Calculated properties

Mn2CoIn in F-43m by WC (remark: doubtful) => volume 13.3 Å³ per atom
C4H8N2OS in #14, external pressure of 2 GPa by HSE06+D3(BJ) (remark: without LO-TO splitting) => ω_max(Γ) 3583 cm⁻¹
NbO6Ta3 in #2, under uniaxial strain of -1.2% in the [100] direction by PET-OMAD-S (machine-learned potential) => volume 13.3 Å³ per atom
Ag4Au3Si in #123, external pressure of 9 GPa by HLE17 => average DOS within approximately ±0.2 eV of the Fermi level 0.259 states/eV per atom
C3H12AlN in #160, external pressure of 3 GPa by rVV10 (remark: doubtful) => electron band mass 1.85 m_0
cesium hydride (CsH) in #221, +3% biaxial strain parallel to (111) by LDA => lowest zone-center optical phonon frequency (negative if imaginary) 339.0 cm⁻¹, one-third of the trace of the high-frequency dielectric tensor 4.106, mean long-wavelength refractive index 2.026, optical birefringence (extraordinary minus ordinary) -0.006 [lab value: unstrained CsH (Fm-3m): refractive index 1.28 (at 589 nm)]
Hf2PtS8Ta in #156 by rVV10 (remark: without LO-TO splitting) => ω_max(Γ) 333 cm⁻¹
Cd2Mg3S3Se2 in #44, +1.6% biaxial strain parallel to (010) by r2SCAN => volume 25.5 Å³ per atom
C7H7NO2Te4 in P21/c by PBEsol+D3(BJ) (remark: doubtful: it includes the strain energy of another functional's geometry) => heat of formation 0.04 eV/atom
S2Sc3Si in #71 by r2SCAN => volume 18.7 Å³ per atom
SnGe in P63/mmc by PBEsol (remark: doubtful: it relaxed to a cell whose proportions differ from the given one's by over 8%) => computed bandgap 0.00 eV
FeIr3 in #139 by LDA => net magnetization 0.56 μ_B/atom